{"formula": "TiNb2TaCo4Si4", "sg": "Pmm2", "xc": "HSE06", "remark": "doubtful: the cell and its end members may not have kept one structure", "energy of mixing from Ti3TaCo4Si4 and Nb3TaCo4Si4 in the Pmm2 structure [meV/atom]": 209.4}